First-principles data

Crystal & System & Method & Remark & Result \\
\hline
adsorption structure of HfI$_4$ on bare, non-hydroxylated α-Al$_2$O$_3$(0001) & coverage 0.73 per nm², intact & RPBE-D3//r2SCAN+rVV10 & not checked against measurements; at best metastable, as a reacted form is lower in r2SCAN+rVV10 & adsorption energy (negative if bound) -3.67 eV \\
Hf(NEt2)4 adsorbed on dried amorphous SiO2, with strained, exposed Si and 1.4 free OH per nm² & coverage 0.34 per nm², intact & r2SCAN+rVV10 in VASP & this method missed its lab check; one small patch, and a learned potential made the glass; the surface is metastable, as it has a lower form; at best metastable, as a reacted form is lower in r2SCAN+rVV10 & adsorption energy (negative if bound) -1.68 eV \\
N2H4 adsorbed on chlorinated monoclinic HfO2(-111), with 2.3 terminal Cl and 6.9 bridging Cl per nm² & coverage 0.76 per nm², intact & r2SCAN+rVV10 & not checked against measurements & adsorption energy (negative if bound) -0.77 eV \\
HfCl4 adsorbed on fluorinated bixbyite Y2O3(111), with 9.3 F per nm² & coverage 0.52 per nm², intact & r2SCAN+rVV10 & not checked against measurements; one of several forms of this termination & adsorption energy (negative if bound) -2.73 eV \\
SiF2 adsorbed on Si(111), with one H on each top Si atom & coverage 0.87 per nm², intact & rev-vdW-DF2//r2SCAN+rVV10 & not checked against measurements & adsorption energy (negative if bound) -0.23 eV \\
HCN on N-precovered Ru(0001) (5.9 N/nm²) & 1.02 nm² cell & RPBE//rev-vdW-DF2 & the same calculation in rev-vdW-DF2 missed its lab check on clean surfaces & adsorption energy (negative if bound) -0.37 eV; change in adsorption energy from the clean surface (positive if weaker) 0.84 eV \\
COS adsorbate on a hydroxylated TiO$_2$(001) anatase surface with a terminal OH coverage of 4.7 per nm² & coverage 0.78 per nm², intact & RPBE-D3//r2SCAN+rVV10 & not checked against measurements; the real surface's reconstruction is left out & adsorption energy (negative if bound) -0.36 eV \\
CH$_3$OH adsorbed on CO-precovered Rh(111) with 9.9 CO per nm² & 1.01 nm² cell & optB88-vdW//rev-vdW-DF2 & the same calculation in rev-vdW-DF2 missed its lab check on clean surfaces & adsorption energy (negative if bound) -0.78 eV; change in adsorption energy from the clean surface (positive if weaker) -0.08 eV \\
MeCHO adsorbed on bare Mo(110) & coverage 0.89 per nm², intact & r2SCAN+rVV10 & this method missed its lab check & adsorption energy (negative if bound) -2.41 eV \\
CoCp2 adsorbed on β-Si3N4(0001) with 6.0 NH2 and 6.0 NH per nm² & coverage 0.67 per nm², intact & r2SCAN+rVV10 & not checked against measurements & adsorption energy (negative if bound) -0.53 eV \\
trimethyl gallium adsorbed on the bare (110) facet of GaAs & coverage 0.74 per nm², intact & r2SCAN+rVV10 & this method missed its lab check; at best metastable, as a reacted form is lower in r2SCAN+rVV10 & adsorption energy (negative if bound) -0.98 eV \\